DFT results

Compound & Symmetry & System & Functional & Remark & Net magnetic moment [μB per atom] & experimental value \\
\hline
Ni3Cd & I4/mmm & on the lattice of Ni3Zn & r²SCAN & - & 0.26 & - \\
Fe3Co4Pt3 & P3m1 & - & HSEsol & - & 1.81 & - \\
Nb-Co compound NbCo$_{2}$ & P6$_{3}$/mmc & uniaxial strain ε = -0.5% along [0001] & AM05 & - & 0.26 & - \\
FeNi$_{2}$Se$_{4}$ (iron nickel selenide) & C2/m & ferromagnetic alignment & r²SCAN & doubtful: it relaxed to a cell whose proportions differ from the given one's by over 8% & 0.25 & - \\
Mg$_{7}$CuO$_{8}$ (magnesium copper oxide) & P4/mmm & - & r2SCAN+rVV10 & - & 0.06 & - \\
MnPt9Au2 & P4/mmm & - & LDA & - & 0.36 & - \\
Co4FePtNi12 & P-1 & +2% uniaxial strain along [100] & HSE & - & 1.16 & - \\
CuZn$_{2}$P$_{2}$O$_{8}$ & P$\bar{1}$ & -3.6% (100) biaxial strain, out-of-plane dimension fixed & r²SCAN & - & 0.08 & - \\
CoPtBr$_{6}$ (cobalt platinum bromide) & C2/m & FM spin arrangement & r2SCAN+rVV10 & - & 0.38 & - \\
Fe2ScO & I41/amd & on the lattice of Fe2InO & GGA-PBEsol & - & 0.00 & - \\
Co1 F2 O3 W1 & #63 & - & r²SCAN & - & 0.00 & - \\
rhombohedral LaFeO$_{3}$ & - & - & HSE & - & 1.00 & LaFeO3 (orthorhombic perovskite, Pnma): saturation moment per atom 0.0088 μB (single crystal, in a saturating field, weak ferromagnetic moment of canted antiferromagnet, bulk) \\
BaVO$_{2}$H & P4/mmm & - & LDA & - & 0.10 & - \\
RhFe7 & Fm-3m & on the lattice of RhNi7 & WC & - & 1.08 & - \\
Mn-Ir-Co-Pb compound MnIrCoPb & F$\bar{4}$3m & - & optB88-vdW & - & 1.26 & - \\
Fr$_{2}$Ni$_{2}$Br$_{3}$Cl$_{3}$ & R$\bar{3}$m & with the lattice vectors of Fr$_{2}$Pd$_{2}$Br$_{3}$Cl$_{3}$ & GGA-PBEsol & - & 0.08 & - \\
Na$_{6}$CuS$_{4}$ (sodium copper sulfide) & P6$_{3}$mc & - & SOGGA & - & 0.08 & - \\
FeCo3Pd3 & R3m & - & GGA-PBEsol & - & 1.27 & - \\
NpIr$_{2}$Si$_{2}$ (neptunium iridium silicide) & P4/nmm & under uniaxial strain of +2.25% in the [001] direction, other dimensions fixed & vdW-DF-cx & not the ground state & 0.69 & - \\
CuCr$_{2}$SnO$_{6}$ (copper chromium tin oxide) & R3 & - & HSE & - & 0.50 & - \\
Nb-Fe-Ir compound Nb$_{2}$FeIr$_{3}$ & Cmmm & - & GGA-PBEsol & - & 0.03 & - \\
CoAl$_{2}$TeO$_{8}$ & Cmmm & - & r²SCAN & - & 0.08 & - \\
AgNi$_{2}$VS$_{4}$ (silver nickel vanadium sulfide) & P$\bar{4}$2m & +2% (001) biaxial strain, out-of-plane dimension fixed & LDA & doubtful: the smearing may have much effect on the result & 0.00 & - \\
Cr-Co-Sn compound Cr$_{3}$Co$_{4}$Sn$_{2}$ & P$\bar{3}$m1 & - & GGA-PBEsol & not the ground state & 0.96 & - \\